Task: estimate the r2SCAN shifted to the HSE06 gap result for Bi6PuO12 in R-3.
Answer: photon energy at which the direct absorption coefficient reaches 1 μm⁻¹ 3.81 eV, theoretical offset of the absorption onset above the band gap 0.61 eV, photon energy at which the direct absorption coefficient reaches 10 μm⁻¹ 4.70 eV, 589 nm absorption coefficient due to k-conserving transitions 0.00 per μm and ideal solar cell efficiency for a 0.5 μm thick absorber with direct absorption only 0.4 %

Task: estimate the r2SCAN result for Ag1 Au1 La4 in P4/mcc.
Answer: formation energy per atom -0.38 eV per atom